Computed values

formula, space group, system, theory, remark, result
corundum (alumina), -, "Si–Zn complex (Si_Al–Zn_Al), charge -1, spin 1/2, about C1 symmetry, nucleus: O with 1 Si at 1.74 Å and 3 Al at 1.88 to 2.09 Å, 1.74 Å from the atom with the most spin", PBEsol on HSE06 geometries, "this charge is never the stable one; the sign means little, as η is near 1", nuclear quadrupole coupling constant of ¹⁷O -2.76 MHz
HfO2, Pca21, "Ti on Hf's site next to a vacancy of O, charge +1, spin 1/2, on the O site with 4 Hf at a mean 2.18 Å, about C1 symmetry, nucleus: O with 2 Hf at 2.03 to 2.09 Å and 1 Ti at 2.04 Å, 2.04 Å from the atom with the most spin", r²SCAN on HSE06 geometries, the electron may be partly the host's own, nuclear quadrupole coupling constant of ¹⁷O 1.38 MHz; Voronoi atomic spin population ρ 0.014 electrons
monoclinic zirconia, No. 14, "Ge–Nb complex (Ge_Zr–Nb_Zr), charge 0, spin 1/2, about C1 symmetry, nucleus: O with 3 Zr at 2.10 to 2.22 Å, 2.42 Å from the atom with the most spin", r²SCAN on HSE06 geometries, this charge is never the stable one, nuclear quadrupole coupling constant of ¹⁷O -1.06 MHz; Voronoi atomic spin population ρ 0.065 electrons